Simulation summary

## K1 Li4 Rb3 Te4 [I4mm], (001) biaxial strain, ε_∥ = -1.5%, ε_⊥ = 0
r2SCAN meta-GGA results
computed smallest valence-to-conduction band gap at the same k-point: 3.008 eV

## Ga3 In1 Se8 Tl4 [P3m1], -0.5% equibiaxial strain in (0001)
HSE06+D3(BJ) results
computed band gap: 0.57 eV

## F6 Mg1 Pt1 [P-31c]
r2SCAN meta-GGA results
remark: doubtful
hole effective mass (harmonic mean over directions): 4.640 m₀

## Ag2 Se1 Sr1 Te1 [P3m1], -1.5% equibiaxial strain in (10-10)
rev-vdW-DF2 results
strain energy E_s: 2.586 meV/atom
mean in-plane normal stress in the tension-positive convention: -0.997 GPa

## Hf1 O8 Sn3 [P2], under 3 GPa
r2SCAN meta-GGA results
hole effective mass (harmonic mean over directions): 2.387 m₀

## Al1 Ba2 Zn1 [Imm2]
DFT (PBEsol) results
atomic volume: 30.7 Å^3/atom

## C2 Ge1 Pb5 [Pm]
WC results
computed band gap: 0.00 eV

## PuRh3 [Pm-3m], +1.2% biaxial strain in the (111) plane
r2SCAN+SOC results
electronic DOS in a window of about ±0.2 eV centered on the Fermi energy: 2.696 states/eV per atom
Fermi velocity averaged over the Fermi surface: 1.207 10⁵ m/s
strain energy E_s: 4.435 meV/atom
mean in-plane normal stress in the tension-positive convention: 3.614 GPa